Calculated properties

- baddeleyite (zirconia), defect pair of zirconium-site tantalum and a hydrogen interstitial, charge 0, atom: Zr with 7 O at 2.05 to 2.31 Å and 1 H at 2.34 Å, 2.3 Å from the defect: PBEsol ΔSCF on r2SCAN geometries (remark: such values missed their lab check, which had only other elements) ΔEB(Zr 3d) relative to the perfect crystal 0.01 eV